First-principles data

| compound | space group | system | functional | remark | result |
|---|---|---|---|---|---|
| C(CH2CH3)CH2CH2CH2CH ring adsorbed on Rh(111) | - | - | rev-vdW-DF2 | this method missed its lab check on binding energies | Gibbs free energy change on adsorption (harmonic) at 200 °C and 10 Pa -0.12 eV; Gibbs free energy change on adsorption (harmonic) at 300 °C and 10 Pa 0.16 eV; Gibbs free energy change on adsorption (harmonic) at 400 °C and 10 Pa 0.44 eV |
| aqueous [Ce(C2O4)(OH)(H2O)4] complex | - | distorted capped trigonal prismatic, doublet, ligand bound by 2 carboxyl O; ligand, in any protonation state: oxalate | B3LYP-D4/C-PCM with no outer waters | a structure keeps a stray imaginary mode | d(O–H) of the most positively charged hydrogen 0.971 Å; ZPVE 337.4 kJ mol⁻¹; CN(Ce) 7 |
| OsAl | Pm-3m | Os on Al's site paired with one Al vacancy | RPBE | the same calculation in r2SCAN missed its lab check on diffusion in compounds; its lowest form is Os vacancy plus 2 × Os on Al's site; uses lower magnetic states in which it wasn't relaxed | effective defect formation energy in the stoichiometric compound at 300 °C 2.04 eV |
| oxygen interstitial (O_i) in a-In-Ga-Zn-O with In:Ga:Zn = 2:1:3 | - | at a site where it rests at charge 0 as a peroxide ion, with O bonded to In at 2.16 Å, In at 2.25 Å, In at 2.29 Å, and O bonded to Zn at 2.07 Å, Zn at 2.10 Å | HISS | a learned potential made the glass; not checked against measurements, and a related check on crystals missed; one site in one model; includes a lasting rearrangement of the glass | E_CBM - E(0/2-) 1.15 eV; E(0/2-) - E_VBM 2.00 eV |
| monoclinic ZrO2 | P21/c, No. 14 | V_Zr, net spin 0 μB at charge -2 and 1 μB at charge -3, in a metastable form at charge -3 | DFT-HSE06 | one charge is never the lowest (negative U) | mass-weighted displacement ΔQ between charge states -2 and -3 6.92 amu^½ Å; max. atomic displacement, -2/-3 1.22 Å |
| antipolar orthorhombic (Pbca) ZrO2 with Sr on 6.25% of the cation sites and compensating vacancies on 3.12% of the O sites | - | stress-free, one quasi-random Zr30Sr2O62 cell | DFT-PBEsol | not checked against measurements | energy relative to the polar orthorhombic Pca2_1 phase -19.5 meV per formula unit |
| ZrO2 in the tetragonal P42/nmc phase with 6.25% germanium substitution on the cation sublattice | - | clamped to the polar phase's (001) plane at 0% biaxial strain, in its own lowest orientation, one quasi-random Zr30Ge2O64 cell | HSE06 on r2SCAN+rVV10 geometries | the same calculation in r2SCAN+rVV10 missed its lab check | relative energy (polar Pca2_1 film = 0) -8.3 meV per formula unit |
| SiCl2I2_ad → SiClI2_ad + Cl_ad on PtSi (011) (Si-terminated, axes b < a < c) | - | - | harmonic transition-state theory on rev-vdW-DF2 | this method missed its lab check on barriers; a pose with a barely broken bond is lower; further bonds break past the saddle | log10 k_fwd (s⁻¹) at 200 °C 10.1; log10 k_fwd (s⁻¹) at 300 °C 10.6; log10 k_fwd (s⁻¹) at 400 °C 11.0 |
| a-Al2O3 slab with 7.2 surface OH per nm² | - | reaction O-H* + Mo(NtBu)2(NMe2)2 → O-Mo(NtBu)2(NMe2)* + HNMe2 (Mo(NtBu)2(NMe2)2 = bis(tert-butylimido)bis(dimethylamido)molybdenum) at a full inhibitor layer of ethanol (bound by EtOH + OH* → C2H5O* + H2O; 5.4 per nm²), less one molecule per cell,, 1.11 nm² cell | optB88-vdW//r2SCAN+rVV10 | not checked against measurements; one patch of a glass that a learned potential made; the slab has a lower form; the top may be a constrained point on the way into the layer | transition-state energy referenced to the reactants at infinite separation 0.83 eV; E_TS(inhibited) − E_TS(uninhibited), each at its best site 2.10 eV |
| gas-phase reaction of PtCl2(CO) with SiH2Cl2 giving the oxidative-addition product PtH(SiHCl2)Cl2(CO) | - | - | ωB97X-D3(BJ) | a species has a lower, rearranged form | Hirshfeld charge of the platinum atom in the product 0.34 e |
| In-alloyed AlN in the layered hexagonal phase (layers held flat, 16.7% In on cation sites, ordered in full columns along c) | - | stress-free, Al40In8N48 cell | HSE06 on r2SCAN+rVV10 geometries | not checked against measurements | valence-band maximum relative to that of the wurtzite phase, aligned at the anions 1.17 eV; CBM offset from the wurtzite phase with alignment at the anions 0.23 eV |
| gaseous IrCl2Br2 | - | name: dibromodichloroiridium | binary-encounter-Bethe (BEB) theory on Hartree-Fock orbitals with an ωB97M-V threshold | not checked against measurements; its ionization threshold is unsure; Hartree-Fock's electronic state may differ from DFT's; a ground state's spin is unsure | maximum total electron-impact ionization cross section 17.7 Å²; E(σ_max) for electron-impact ionization 71 eV |